Simulation summary

1L-MgAl2S4/1L-HfNCl was studied in HSE06 with r2SCAN's spin-orbit shift, where its calculated lower sheet's gap equals 3.37 eV and its calculated upper sheet's gap equals 3.02 eV.